| crystal | symmetry | method | result |
|---|---|---|---|
| V3Si5Ge | C2 | r²SCAN | mean interatomic distance between silicon and its 10 nearest neighbouring atoms 2.581 Å; mean interatomic distance between germanium and its 10 nearest neighbouring atoms 2.595 Å |
| TaNb2Si5Ge | P1 | r²SCAN | mean interatomic distance between silicon and its 10 nearest neighbouring atoms 2.707 Å |
| Mo3Si4Ge2 | C2 | r²SCAN | mean interatomic distance between silicon and its 10 nearest neighbouring atoms 2.647 Å; mean interatomic distance between germanium and its 10 nearest neighbouring atoms 2.657 Å |
| Zr2Ta4Mo2SiGe3 | C2 | r²SCAN | mean interatomic distance between silicon and its 10 nearest neighbouring atoms 2.643 Å; mean interatomic distance between germanium and its 10 nearest neighbouring atoms 2.674 Å |